Computed values

We ran r²SCAN on the (211) surface of HfZrO4 (space group P4/nbm) (ending in O (out of HfZrO2) over half a plane of O, half a plane of O, HfZrO (out of HfZrO2) and HfZrO2) and found that its vertical relaxation of surface oxygen (negative towards the centre of the slab) is 0.01 Å.
When the (100) facet of tetragonal Hf2Al (space group I4/mcm) (terminated by Hf over Al) is calculated with r²SCAN, the vertical relaxation of surface hafnium (negative towards the centre of the slab) is -0.34 Å.
When the (010) facet of orthorhombic Al2O3 (space group Pna21) (terminated by O over half a layer of O and Al) is calculated with r²SCAN, the vertical relaxation of surface oxygen (negative towards the centre of the slab) is 0.07 Å.
We ran r²SCAN on the (001) surface of Y2ZrS5 (space group Pnma) (ending in S over 3 S) and found that its vertical relaxation of surface sulfur (negative towards the centre of the slab) is 0.05 Å.
We ran r²SCAN on the (010) facet of orthorhombic SrCaSn2O6 (space group Pmn21) (terminated by 2 O over Ca) and found that its vertical relaxation of surface oxygen (negative towards the centre of the slab) is -0.21 Å.
When the (011) facet of Yb-123 (Ba2YbCu3O7) (terminated by half a layer of O over O and Cu) is calculated with r²SCAN, the vertical relaxation of surface oxygen (negative towards the centre of the slab) is -0.12 Å.
When the (010) surface of SrIrO4 (space group C2/c) (ending in SrO2 over Ir) is calculated with r²SCAN, the vertical relaxation of surface strontium (negative towards the centre of the slab) is -0.21 Å and the vertical relaxation of surface oxygen (negative towards the centre of the slab) is -0.02 Å.
We ran r2SCAN+rVV10 on the (110) facet of tetragonal Y5AgTe4 (space group I4/m) (terminated by Te over Y) and found that its vertical relaxation of surface tellurium (negative towards the centre of the slab) is 0.19 Å.
We ran r²SCAN on the (100) facet of zinc-blende BP (space group F-43m) (terminated by half a layer of P over B) and found that its vertical relaxation of surface phosphorus (negative towards the centre of the slab) is 0.25 Å.
When the (1-12) surface of C2H5CdN3O5S (space group P-1) (ending in O over HO) is calculated with r2SCAN+rVV10, the vertical relaxation of surface oxygen (negative towards the centre of the slab) is -0.13 Å.
We ran r²SCAN on the (0001) facet of hexagonal Ho2In (space group P63/mmc) (terminated by half a layer of Ho over HoIn) and found that its vertical relaxation of surface holmium (negative towards the centre of the slab) is -0.14 Å.
We ran r²SCAN on the (10-10) surface of Ag2Ga (space group P-62m) (ending in Ag over Ga, Ag and Ag2Ga) and found that its vertical relaxation of surface silver (negative towards the centre of the slab) is -0.13 Å.
We ran r2SCAN+rVV10 on the (010) facet of monoclinic RbHgSbSe3 (space group P21/c) (terminated by half a layer of Hg over RbSe) and found that its vertical relaxation of surface mercury (negative towards the centre of the slab) is -0.76 Å.
When the (0001) surface of Sr7Nb6O21 (space group R-3) (ending in Sr over 3 O) is calculated with r²SCAN, the vertical relaxation of surface strontium (negative towards the centre of the slab) is -0.39 Å.
We ran r²SCAN on the (001) facet of triclinic Ca2CrN3 (space group P-1) (terminated by N over Ca) and found that its vertical relaxation of surface nitrogen (negative towards the centre of the slab) is -0.08 Å.
We ran r2SCAN+U+rVV10 on the (001) facet of orthorhombic CrOBr (space group Pmmn) (terminated by Br over Cr) and found that its vertical relaxation of surface bromine (negative towards the centre of the slab) is 0.00 Å.
When the (110) facet of half-Heusler TiRhSb (space group F-43m) (terminated by TiRhSb over TiRhSb) is calculated with r²SCAN, the vertical relaxation of surface titanium (negative towards the centre of the slab) is -0.18 Å, the vertical relaxation of surface rhodium (negative towards the centre of the slab) is -0.18 Å and the vertical relaxation of surface antimony (negative towards the centre of the slab) is 0.22 Å.
When the (10-11) facet of Chevrel-phase YbMo6S8 (terminated by half a layer of Yb over S) is calculated with r²SCAN, the vertical relaxation of surface ytterbium (negative towards the centre of the slab) is -1.63 Å.
We ran r2SCAN+U on the (100) facet of clinopyroxene NaGe2VO6 (terminated by half a layer of NaV over O) and found that its vertical relaxation of surface sodium (negative towards the centre of the slab) is -0.11 Å and its vertical relaxation of surface vanadium (negative towards the centre of the slab) is -1.10 Å.
When the (110) facet of fcc Rh (terminated by half a layer of Rh over Rh) is calculated with r²SCAN, the vertical relaxation of surface rhodium (negative towards the centre of the slab) is -0.17 Å.
When the (10-10) facet of trigonal Sc3N2 (space group P-3m1) (terminated by half a layer of Sc over ScN) is calculated with r²SCAN, the vertical relaxation of surface scandium (negative towards the centre of the slab) is -0.19 Å.
We ran r²SCAN on the (100) facet of tetragonal Sc2CuAl (space group P4/mmm) (terminated by half a layer of CuAl over 2 Sc) and found that its vertical relaxation of surface copper (negative towards the centre of the slab) is -0.19 Å and its vertical relaxation of surface aluminum (negative towards the centre of the slab) is -0.39 Å.
We ran r²SCAN on the (210) facet of orthorhombic TaCoGe (space group Pnma) (terminated by Ge over Ta) and found that its vertical relaxation of surface germanium (negative towards the centre of the slab) is 0.11 Å.
When the (011) facet of orthorhombic IrSi (terminated by Si over Ir) is calculated with r²SCAN, the vertical relaxation of surface silicon (negative towards the centre of the slab) is -0.30 Å.